DFT results

Task: estimate the PBEsol result for ScNiCuAl (space group P-3m1, trigonal).
Answer: wavenumber of the lowest-lying optical phonon at the Brillouin zone centre (negative if imaginary) 112.8 1/cm

Q: What does PBEsol give for SrB6 (space group Pm-3m) (-2.25% uniaxial strain along [110], other dimensions held)?
A: The wavenumber of the lowest-lying optical phonon at the Brillouin zone centre (negative if imaginary) is 157.5 1/cm.

Q: What does PET-MAD-S 1.6 (machine-learned potential) give for CsRbCa2Bi2 (space group P4mm, tetragonal)?
A: The wavenumber of the lowest-lying optical phonon at the Brillouin zone centre (negative if imaginary) is 45.84 1/cm.

Task: estimate the MACE-MPA-0 (machine-learned potential) result for CaIn5O8 (space group F-43m, cubic).
Answer: wavenumber of the lowest-lying optical phonon at the Brillouin zone centre (negative if imaginary) 85.79 1/cm

Q: What does r2SCAN give for Mg2Si (space group Fm-3m) (+0.8% uniaxial strain along [111])?
A: The wavenumber of the lowest-lying optical phonon at the Brillouin zone centre (negative if imaginary) is 263.0 1/cm.

Q: What does vdW-DF give for NbRuIrCu (space group Pmmm)?
A: The wavenumber of the lowest-lying optical phonon at the Brillouin zone centre (negative if imaginary) is 106.7 1/cm.

Task: estimate the PBEsol result for Mg6GaAl (space group P4/mmm).
Answer: wavenumber of the lowest-lying optical phonon at the Brillouin zone centre (negative if imaginary) 103.2 1/cm

Q: What does PET-MAD-S 1.6 (machine-learned potential) give for Ca3Ag3BiP2 (space group P-6, hexagonal)?
A: The wavenumber of the lowest-lying optical phonon at the Brillouin zone centre (negative if imaginary) is 62.17 1/cm.